Computed values

| Crystal | System | Method | Remark | Change in vacuum level on surface modification, aligned to the potential in the slab interior [eV] |
|---|---|---|---|---|
| rearranged, initially bare monoclinic HfO₂(001) surface in which 0.9 O atoms per nm² have each been replaced by 2 Br | 1.05 nm² cell | HSE06//r²SCAN+rVV10 | - | 0.33 |
| Si(111):Cl, one Cl on each top Si atom, after substituting F for 7.8 Cl per nm² | 1.15 nm² cell | rev-vdW-DF2//r²SCAN+rVV10 | r2SCAN+rVV10 missed its lab check on level shifts | 0.80 |
| rearranged OH-terminated amorphous Al₂O₃ with 5.4 OH/nm² replaced by Cl | 1.11 nm² cell | r²SCAN+rVV10 | a rebuilt layer, which a real surface needn't reach; one patch of a glass that a learned potential made | 2.82 |
| β-Si₃N₄(0001) with surface densities of 6.0 nm⁻² OH and 6.0 nm⁻² NH, following replacement of 0.7 nm⁻² OH with F | 1.50 nm² cell | r²SCAN+rVV10 | the starting surface has a lower form | -0.04 |